Simulation summary

Within PBE, the Si–NH–Si dimer bearing H2P on the left Si atom and OH on the right is found to have a strain plus steric repulsion energy of 0.24 eV per dimer.